First-principles data

PBE0-D3(BJ) on r2SCAN+rVV10 geometries gives the reaction Si-C + NH3 → Si-NH2 + H-C of one molecule with one Si-C bond in hydrogenated amorphous silicon carbonitride (SiCN:H) with 21% H (modelled as Si46N32C26H28) (at one 1.91 Å bond picked for a low product, with the attacked Si bonded to 2 N and 2 C, and the leaving C to 1 H and 3 Si at angles of 84°, 114° and 122° to the bond) (remark: the same calculation in r2SCAN+rVV10 missed its lab check on reaction energies; the glass is a bond-switching model; this glass's gap and easiest reactions may be those of defects) a ΔE_rxn (vs. free molecule + empty glass, negative = favourable) of -1.18 eV. HISS predicts that an O vacancy with added F near the interface of amorphous SiO2 on amorphous InGaZnO4 (model 2) (1.3 Å into the amorphous InGaZnO4 from interface 2) (remark: one site in one model; shallow levels aren't counted) has a stable charge state q for any EF in the a-InGaZnO4 gap of 1 e. ωB97M-V//ωB97X-D3(BJ) predicts that gaseous SrCl2 (name: strontium dichloride) has an energy of the optimised cation relative to the vertically ionised molecule of -1.20 eV and a negative-ion energy change on relaxing from the neutral's geometry of -0.14 eV. B3LYP-D4/C-PCM with no outer waters gives [HfF6]²⁻(aq) (octahedral, singlet) a harmonic wavenumber of the highest-frequency mode of 547 cm^-1.